Cmc21 Sr2Nb2O7(010) on Pa-3 PtAs2(100) / r²SCAN+rVV10 / interface separation energy: 0.372 J/m2 / smallest cross-interface atomic separation: 1.91 angstrom / interfacial dipole: -1.21 eV
film of scandium oxide (100) on Zr3GeO8(001) / r²SCAN+rVV10 / interface separation energy: 1.79 J/m2 / smallest cross-interface atomic separation: 2.11 angstrom / interfacial dipole: -0.232 eV
film of aluminum(111) on platinum(111), lattice match 2 / r²SCAN+rVV10 / interface separation energy: 4.64 J/m2 / smallest cross-interface atomic separation: 2.36 angstrom / work function of Al minus that of Pt: -1.79 eV
film of ZrIr3(111) on tristrontium silicate (110) / r²SCAN+rVV10 (remark: this method failed a lab check: work of separation) / interface separation energy: 1.54 J/m2
film of lutetium nitride (100) on tetragonal hafnium oxide (001) / r²SCAN+rVV10 / interface separation energy: 1.71 J/m2 / smallest cross-interface atomic separation: 2.14 angstrom / interfacial dipole: -2.61 eV
Co(0001) on Li3PO4(110) (lithiophosphate structure) / r²SCAN+rVV10 (remark: this method failed a lab check: a work of adhesion's change between two substrates) / work of interfacial separation per unit area: 0.650 J/m2 / interfacial work of adhesion (bounded above by 2γ of the metal): 0.651 J/m2 / Young contact angle θY: 138 deg
film of gallium antimonide (110) on Ba2BiSbO6(10-14) / r²SCAN+rVV10 / interface separation energy: 0.600 J/m2 / smallest cross-interface atomic separation: 1.94 angstrom / interfacial dipole: 0.976 eV
P63/mmc Ti(10-10) on R-3c InBO3(10-14) / r²SCAN+rVV10 (remark: this method failed a lab check: work of separation) / interface separation energy: 3.45 J/m2
film of AlInAs2(100) [zincblende (110)] on lanthanum oxyorthosilicate (10-1) / r²SCAN+rVV10 / interface separation energy: 1.25 J/m2 / smallest cross-interface atomic separation: 1.79 angstrom / interfacial dipole: 1.70 eV
film of Co2AlSi2(0001) on Mo5Ge3(110) / r²SCAN+rVV10 / interface separation energy: 3.28 J/m2 / smallest cross-interface atomic separation: 2.29 angstrom / work function of Co2AlSi2 minus that of Mo5Ge3: 0.499 eV
film of c-BN(110) on yttrium orthoaluminate (100) / r²SCAN+rVV10 / interface separation energy: 1.87 J/m2 / smallest cross-interface atomic separation: 1.51 angstrom / interfacial dipole: 2.22 eV
film of TiGa3(001) on Ni3Sn4(100), lattice match 3 / r²SCAN+rVV10 / interface separation energy: 2.67 J/m2 / smallest cross-interface atomic separation: 2.35 angstrom / work function of TiGa3 minus that of Ni3Sn4: -0.0804 eV